We ran r²SCAN+D4 on SbSe (P-3m1, trigonal) and found that its ΔEf is -0.22 eV per atom.

Experimentally, GeS (Pnma) has a formation enthalpy of -69 kJ/mol (298 K). When orthorhombic germanium monosulfide is calculated with r²SCAN+rVV10, the ΔEf is -0.28 eV per atom.

When HfTaTe (P4/nmm, tetragonal) (no spin) is calculated with r²SCAN+rVV10, the ΔEf is -0.52 eV per atom.

When Ga3OCl4 (P-1) is calculated with r²SCAN+rVV10, the ΔEf is -1.33 eV per atom.